Calculated properties

compound	case	method	remark	result
the aqueous cleavage of the Si-N bond of Si(OH)3-NHSiF3 (a cluster model of silicon nitride) by HF with H3O⁺	3 further explicit waters, etchant at 1 mol/L, its parts already together, associative path	r2SCAN-D4/SMD//B3LYP-D4	this method missed its lab check	complexation free energy at 25 °C (reactant complex minus separated reactants) 22.8 kJ mol⁻¹; Gibbs free energy difference ΔG at 25 °C of transition state 1 (Si-F formation accompanied by H transfer) with respect to the sum of the isolated reactants 50.0 kJ mol⁻¹; Gibbs free energy at 25 °C of adduct intermediate Int1 referenced to the infinitely separated reactants 28.0 kJ mol⁻¹; G(INT2, adduct) − G(separated reactants) at 25 °C 6.2 kJ mol⁻¹; G(TS3, H transfer) − G(isolated reactants) at 25 °C 33.2 kJ mol⁻¹; Gibbs free energy of the third intermediate (adduct) relative to the separated reactants at 25 °C 14.1 kJ mol⁻¹
acidic hydrolysis of Ge(OH)3-F with H3O⁺ in aqueous solution (Ge–F bond scission)	3 further explicit waters, etchant at 1 mol/L, associative path	ωB97M-V/SMD//B3LYP-D4	this method missed its lab check; probably too high, as the hydronium must stay beside the bond	complexation free energy at 25 °C (reactant complex minus separated reactants) 32.3 kJ mol⁻¹; Gibbs free energy change at 25 °C from the separated reactants to transition state 1 (Ge-O bond-forming step) 38.9 kJ mol⁻¹; Gibbs free energy of the intermediate (adduct) relative to the separated reactants at 25 °C 33.0 kJ mol⁻¹; Gibbs free energy of TS2 (Ge–F bond cleavage with 2 H transfers) relative to the separated reactants at 25 °C 70.0 kJ mol⁻¹; ΔG of the product complex vs. separated reactants (25 °C) 43.8 kJ mol⁻¹
reaction of the F⁻ anion with Sn(OH)3–OSn(OH)3 (model compound for SnO2) that cleaves the Sn–O linkage in water	4 further explicit waters, etchant at 1 mol/L, a path on which the metal first binds the new group	LC-ωPBE-D3(BJ)/SMD//B3LYP-D4	this method missed its lab check; includes the metal's uptake of water; the metal may hold too few waters; forms with a further bridge, which can be much lower, were left out	complexation free energy at 25 °C (reactant complex minus separated reactants) -81.0 kJ mol⁻¹; free energy of activation from the separated reactants to the first transition state at 25 °C (Sn–F bond formation with 2 hydrogen transfers) -27.7 kJ mol⁻¹; relative Gibbs energy of intermediate 1 (bond intact, new group other than H2O on the metal center, 25 °C, separated reactants = 0) -59.3 kJ mol⁻¹; ΔG(TS2, 2 H transfers) vs. separated reactants at 25 °C -55.7 kJ mol⁻¹; Gibbs free energy of the second intermediate (bond intact, new non-water ligand on the metal) relative to the separated reactants at 25 °C -96.4 kJ mol⁻¹; Gibbs energy ΔG of the Sn–O bond-breaking transition state TS3 at 25 °C referenced to infinitely separated reactants -55.9 kJ mol⁻¹
breaking of the germanium-germanium bond in GeH(OH)2-GeH3 (a molecular model of germanium) by liquid water	3 further explicit waters, in pure water, direct path with no adduct	ωB97M-V/SMD//B3LYP-D4	this method missed its lab check	complexation free energy at 25 °C (reactant complex minus separated reactants) 13.1 kJ mol⁻¹; ΔG(TS1) vs. separated reactants (Ge-O forms, Ge-Ge breaks, H transfer, 25 °C) 145.3 kJ mol⁻¹; Gibbs free energy of the intermediate (bond cleaved, new group on the central atom) relative to the separated reactants at 25 °C 134.9 kJ mol⁻¹; ΔG(TS2, 2 H transfers) vs. separated reactants at 25 °C 147.6 kJ mol⁻¹; ΔG of the product complex vs. separated reactants (25 °C) 7.4 kJ mol⁻¹
HF-induced Si–Si bond scission in the silicon model cluster Si(OH)3–SiH3 in the aqueous phase	3 further explicit waters, etchant at 1 mol/L, associative path	DLPNO-CCSD(T)/CBS//B3LYP-D4 plus ωB97M-V/SMD solvation	this method missed its lab check	complexation free energy at 25 °C (reactant complex minus separated reactants) 20.8 kJ mol⁻¹; free energy of activation from the separated reactants to the first transition state at 25 °C (Si–F bond formation with 2 hydrogen transfers) 64.7 kJ mol⁻¹; Gibbs free energy of the intermediate (adduct) relative to the separated reactants at 25 °C 45.5 kJ mol⁻¹; G_rel of TS2 (Si–Si scission + 3 H transfers, 25 °C, zero at isolated reactants) 82.6 kJ mol⁻¹; ΔG of the product complex vs. separated reactants (25 °C) -122.6 kJ mol⁻¹
aqueous oxidation of the Si-H bond of SiH-H on an edge of a ten-atom cage cut from silicon and capped with H, as on a (100) face (a cluster model of silicon) by peracetic acid	3 further explicit waters, etchant at 1 mol/L, multistep oxidation	PBE0-D3(BJ)/SMD//B3LYP-D4	this method missed its lab check	complexation free energy at 25 °C (reactant complex minus separated reactants) 19.2 kJ mol⁻¹; Gibbs free energy of the intermediate (adduct) relative to the separated reactants at 25 °C 86.9 kJ mol⁻¹; Gibbs free energy change from the separate reactants to transition state 2 (O–H bond formation, Si–H and O–O bond rupture, H transfer) at 25 °C 114.7 kJ mol⁻¹; ΔG of the product complex vs. separated reactants (25 °C) -390.4 kJ mol⁻¹
oxidation by H2O2 in water of the Si–Ge bond in SiGe under native oxide (modeled as a Si(OSiH3)(GeH3)2-GeH3 cluster)	3 further explicit waters, etchant at 1 mol/L, multistep oxidation	ωB97M-V/SMD//B3LYP-D4	this method missed its lab check	complexation free energy at 25 °C (reactant complex minus separated reactants) 30.5 kJ mol⁻¹; Gibbs free energy of the intermediate (adduct) relative to the separated reactants at 25 °C 84.9 kJ mol⁻¹; Gibbs energy of the second transition state relative to the separated reactants (Ge-O forms, Si-Ge breaks, O-O breaks and 2 H transfers, 25 °C) 103.6 kJ/mol; ΔG of the product complex vs. separated reactants (25 °C) -424.8 kJ mol⁻¹
aqueous oxidation of the Si-Si bond of SiF-Si under the dimer of a nine-atom cage cut from Si(100) and capped with H (a cluster model of silicon) by HO2⁻	3 further explicit waters, etchant at 1 mol/L, multistep oxidation	ωB97M-V/C-PCM//B3LYP-D4	this method missed its lab check	complexation free energy at 25 °C (reactant complex minus separated reactants) 27.8 kJ mol⁻¹; Gibbs free energy change at 25 °C from the separated reactants to transition state 1 (Si-O bond-forming step) 24.7 kJ mol⁻¹; Gibbs free energy of the intermediate (adduct) relative to the separated reactants at 25 °C -24.1 kJ mol⁻¹; relative free energy ΔG of transition state 2 (Si–O formation with rupture of Si–Si and O–O) at 25 °C with the separated reactants taken as zero -11.7 kJ mol⁻¹; ΔG of the product complex vs. separated reactants (25 °C) -534.8 kJ mol⁻¹